First-principles data

| Compound | Space group | System | Functional | Result |
|---|---|---|---|---|
| CoFe3Al8N12 | P3m1 | wavelength: 555, thickness: 200 | r2SCAN | yellowness (b*) 4; C* (CIE L*C*h) 5; solar absorption efficiency of a flat surface 72 %; visible light transmittance of a film 200 nm thick 0.00 % |
| Au₁₈Mg₁₆La₆Sr₂Ba₅Te₁₃ | P4/mmm, #123 | wavelength: 633, thickness: 10 | r2SCAN | yellowness (b*) 24; C* (CIE L*C*h) 24; solar absorption efficiency of a flat surface 38 %; visible light transmittance of a film 10 nm thick 56 %; spectral bandwidth of optical hyperbolicity 0.00 eV; difference in reflectivity between polarization directions at a wavelength of 633 nm 4 points |
| Fe₃Mn₅Si₁₆ | P4/mmm, #123 | wavelength: 633, thickness: 10 | r2SCAN | yellowness (b*) 2; C* (CIE L*C*h) 2; solar absorption efficiency of a flat surface 59 %; visible light transmittance of a film 10 nm thick 31 %; spectral bandwidth of optical hyperbolicity 0.00 eV; difference in reflectivity between polarization directions at a wavelength of 633 nm 15 points |
| Sr₂K₅O₂ | P4/mmm, #123 | wavelength: 633, thickness: 10 | r2SCAN | yellowness (b*) 21; C* (CIE L*C*h) 22; solar absorption efficiency of a flat surface 17 %; visible light transmittance of a film 10 nm thick 96 %; spectral bandwidth of optical hyperbolicity 0.00 eV; difference in reflectivity between polarization directions at a wavelength of 633 nm 2 points |
| Tm₃As₂S₃ | I4/mmm, #139 | wavelength: 1064, thickness: 10 | r2SCAN | yellowness (b*) 15; C* (CIE L*C*h) 19; solar absorption efficiency of a flat surface 48 %; visible light transmittance of a film 10 nm thick 71 %; spectral bandwidth of optical hyperbolicity 1.64 eV; difference in reflectivity between polarization directions at a wavelength of 1064 nm 66 points |
| Zr₇Al₂MgN₁₁ | Cm, #8 | wavelength: 555, thickness: 200 | PBEsol | yellowness (b*) -2; C* (CIE L*C*h) 11; solar absorption efficiency of a flat surface 61 %; visible light transmittance of a film 200 nm thick 3 %; spectral bandwidth of optical hyperbolicity 0.16 eV; difference in reflectivity between polarization directions at a wavelength of 555 nm 0 points |
| MgCu2 | Fd-3m | wavelength: 800, thickness: 10 | PBEsol | yellowness (b*) 9; C* (CIE L*C*h) 9; solar absorption efficiency of a flat surface 19 %; visible light transmittance of a film 10 nm thick 38 %; spectral bandwidth of optical hyperbolicity 0.00 eV; difference in reflectivity between polarization directions at a wavelength of 800 nm 0 points |
| RhTe₂ | P3̄m1, #164 | wavelength: 1064, thickness: 10 | r2SCAN | yellowness (b*) 1; C* (CIE L*C*h) 1; solar absorption efficiency of a flat surface 40 %; visible light transmittance of a film 10 nm thick 21 %; spectral bandwidth of optical hyperbolicity 0.00 eV; difference in reflectivity between polarization directions at a wavelength of 1064 nm 20 points |
| Bi₃CuHo₅ | P6₃/mcm, #193 | wavelength: 633, thickness: 10 | r2SCAN | yellowness (b*) 0.0; C* (CIE L*C*h) 1; solar absorption efficiency of a flat surface 52 %; visible light transmittance of a film 10 nm thick 30 %; spectral bandwidth of optical hyperbolicity 0.00 eV; difference in reflectivity between polarization directions at a wavelength of 633 nm 1 points |
| ZrN | P3̄m1, #164 | wavelength: 633, thickness: 10 | PBEsol | yellowness (b*) 13; C* (CIE L*C*h) 14; solar absorption efficiency of a flat surface 43 %; visible light transmittance of a film 10 nm thick 58 %; spectral bandwidth of optical hyperbolicity 0.00 eV; difference in reflectivity between polarization directions at a wavelength of 633 nm 43 points |
| PbYMn2Te8 | Pmma | wavelength: 633, thickness: 10 | r2SCAN+rVV10 | yellowness (b*) -10; C* (CIE L*C*h) 12; solar absorption efficiency of a flat surface 54 %; visible light transmittance of a film 10 nm thick 57 %; spectral bandwidth of optical hyperbolicity 0.26 eV; difference in reflectivity between polarization directions at a wavelength of 633 nm 24 points |
| WC-type TaAs | - | wavelength: 1240, thickness: 10 | r2SCAN+rVV10 | yellowness (b*) 4; C* (CIE L*C*h) 4; solar absorption efficiency of a flat surface 51 %; visible light transmittance of a film 10 nm thick 21 %; spectral bandwidth of optical hyperbolicity 0.00 eV; difference in reflectivity between polarization directions at a wavelength of 1240 nm 2 points |
| ZnPr₂Ge₄ | Pnma, #62 | wavelength: 633, thickness: 10 | PBEsol | yellowness (b*) 3; C* (CIE L*C*h) 3; solar absorption efficiency of a flat surface 38 %; visible light transmittance of a film 10 nm thick 20 %; spectral bandwidth of optical hyperbolicity 0.00 eV; difference in reflectivity between polarization directions at a wavelength of 633 nm 7 points |
| Ca₃KN₁₂ | P6/mmm, #191 | wavelength: 633, thickness: 10 | r2SCAN | yellowness (b*) -3; C* (CIE L*C*h) 7; solar absorption efficiency of a flat surface 43 %; visible light transmittance of a film 10 nm thick 68 %; spectral bandwidth of optical hyperbolicity 1.84 eV; difference in reflectivity between polarization directions at a wavelength of 633 nm 50 points |
| V₃Sr₄C₃Cl₄F₄ | Cmcm, #63 | wavelength: 555, thickness: 200 | r2SCAN | yellowness (b*) 2; C* (CIE L*C*h) 2; solar absorption efficiency of a flat surface 76 %; visible light transmittance of a film 200 nm thick 3 %; spectral bandwidth of optical hyperbolicity 0.04 eV; difference in reflectivity between polarization directions at a wavelength of 555 nm 0 points |
| BiIn₂K₂Sb | P4/nmm, #129 | wavelength: 1550, thickness: 10 | PBEsol | yellowness (b*) 6; C* (CIE L*C*h) 6; solar absorption efficiency of a flat surface 54 %; visible light transmittance of a film 10 nm thick 42 %; spectral bandwidth of optical hyperbolicity 0.50 eV; difference in reflectivity between polarization directions at a wavelength of 1550 nm 61 points |
| Mg₅Bi₄Y₁₅AsSe₁₅ | P4/mmm, #123 | wavelength: 555, thickness: 200 | r2SCAN+rVV10 | yellowness (b*) -17; C* (CIE L*C*h) 20; solar absorption efficiency of a flat surface 57 %; visible light transmittance of a film 200 nm thick 8 %; spectral bandwidth of optical hyperbolicity 0.00 eV; difference in reflectivity between polarization directions at a wavelength of 555 nm 0 points |
| Na2Zn11Al6 | R-3m | wavelength: 633, thickness: 10 | PBEsol | yellowness (b*) 0.0; C* (CIE L*C*h) 0.0; solar absorption efficiency of a flat surface 19 %; visible light transmittance of a film 10 nm thick 12 %; spectral bandwidth of optical hyperbolicity 0.00 eV; difference in reflectivity between polarization directions at a wavelength of 633 nm 5 points |
| Pt₆Sr₄O₁₉ | I23, #197 | wavelength: 633, thickness: 10 | PBEsol | yellowness (b*) -9; C* (CIE L*C*h) 14; solar absorption efficiency of a flat surface 76 %; visible light transmittance of a film 10 nm thick 76 %; spectral bandwidth of optical hyperbolicity 0.00 eV; difference in reflectivity between polarization directions at a wavelength of 633 nm 0 points |
| Ta₃Ti₃N₇ | R3, #146 | wavelength: 633, thickness: 10 | PBEsol | yellowness (b*) 29; C* (CIE L*C*h) 29; solar absorption efficiency of a flat surface 36 %; visible light transmittance of a film 10 nm thick 49 %; spectral bandwidth of optical hyperbolicity 0.00 eV; difference in reflectivity between polarization directions at a wavelength of 633 nm 7 points |
| Zr₉S₂ | P2₁/c, #14 | wavelength: 633, thickness: 10 | PBEsol | yellowness (b*) 2; C* (CIE L*C*h) 2; solar absorption efficiency of a flat surface 37 %; visible light transmittance of a film 10 nm thick 18 %; spectral bandwidth of optical hyperbolicity 0.00 eV; difference in reflectivity between polarization directions at a wavelength of 633 nm 1 points |
| Ti₂Mg₄O₃N₃ | P3̄m1, #164 | wavelength: 555, thickness: 200 | PBEsol | yellowness (b*) -4; C* (CIE L*C*h) 19; solar absorption efficiency of a flat surface 70 %; visible light transmittance of a film 200 nm thick 4 %; spectral bandwidth of optical hyperbolicity 0.63 eV; difference in reflectivity between polarization directions at a wavelength of 555 nm 5 points |
| NiAs-type ScTe | P6₃/mmc, #194 | wavelength: 633, thickness: 10 | r2SCAN+rVV10 | yellowness (b*) -3; C* (CIE L*C*h) 7; solar absorption efficiency of a flat surface 58 %; visible light transmittance of a film 10 nm thick 63 %; spectral bandwidth of optical hyperbolicity 0.00 eV; difference in reflectivity between polarization directions at a wavelength of 633 nm 13 points |
| GeTe2 | P-3m1 | wavelength: 1240, thickness: 10 | r2SCAN | yellowness (b*) 5; C* (CIE L*C*h) 9; solar absorption efficiency of a flat surface 17 %; visible light transmittance of a film 10 nm thick 32 %; spectral bandwidth of optical hyperbolicity 0.00 eV; difference in reflectivity between polarization directions at a wavelength of 1240 nm 7 points |
| SrLaNiO4 | I4mm | wavelength: 555, thickness: 200 | r2SCAN | yellowness (b*) 10; C* (CIE L*C*h) 10; solar absorption efficiency of a flat surface 72 %; visible light transmittance of a film 200 nm thick 4 % |
| In₄NbS₂ | P3̄m1, #164 | wavelength: 633, thickness: 10 | r2SCAN+rVV10 | yellowness (b*) 4; C* (CIE L*C*h) 4; solar absorption efficiency of a flat surface 20 %; visible light transmittance of a film 10 nm thick 25 %; spectral bandwidth of optical hyperbolicity 0.00 eV; difference in reflectivity between polarization directions at a wavelength of 633 nm 4 points |
| Cu22OTe16 | Cm | wavelength: 633, thickness: 10 | r2SCAN | yellowness (b*) -12; C* (CIE L*C*h) 13; solar absorption efficiency of a flat surface 55 %; visible light transmittance of a film 10 nm thick 62 %; spectral bandwidth of optical hyperbolicity 0.00 eV; difference in reflectivity between polarization directions at a wavelength of 633 nm 9 points |
| V2CoNi | P4/mmm | wavelength: 1000, thickness: 10 | PBEsol | yellowness (b*) 1; C* (CIE L*C*h) 1; solar absorption efficiency of a flat surface 33 %; visible light transmittance of a film 10 nm thick 13 %; spectral bandwidth of optical hyperbolicity 0.00 eV; difference in reflectivity between polarization directions at a wavelength of 1000 nm 6 points |
| In₁₄LaAs | P4/mmm, #123 | wavelength: 532, thickness: 10 | r2SCAN+rVV10 | yellowness (b*) 1; C* (CIE L*C*h) 1; solar absorption efficiency of a flat surface 12 %; visible light transmittance of a film 10 nm thick 15 %; spectral bandwidth of optical hyperbolicity 0.00 eV; difference in reflectivity between polarization directions at a wavelength of 532 nm 1 points |
| Al₃₃Ga₂Au₅Ag₅N₃₅ | P3m1, #156 | wavelength: 555, thickness: 200 | r2SCAN | yellowness (b*) -11; C* (CIE L*C*h) 28; solar absorption efficiency of a flat surface 62 %; visible light transmittance of a film 200 nm thick 18 %; spectral bandwidth of optical hyperbolicity 0.48 eV; difference in reflectivity between polarization directions at a wavelength of 555 nm 0 points |
| Au₃Li₁₀Ge₃Te₂ | R3m, #160 | wavelength: 633, thickness: 10 | r2SCAN | yellowness (b*) 3; C* (CIE L*C*h) 4; solar absorption efficiency of a flat surface 55 %; visible light transmittance of a film 10 nm thick 57 %; spectral bandwidth of optical hyperbolicity 0.78 eV; difference in reflectivity between polarization directions at a wavelength of 633 nm 17 points |
| Ir₂RhNi₂ | C2/m, #12 | wavelength: 633, thickness: 10 | r2SCAN | yellowness (b*) 3; C* (CIE L*C*h) 3; solar absorption efficiency of a flat surface 22 %; visible light transmittance of a film 10 nm thick 10 %; spectral bandwidth of optical hyperbolicity 0.00 eV; difference in reflectivity between polarization directions at a wavelength of 633 nm 1 points |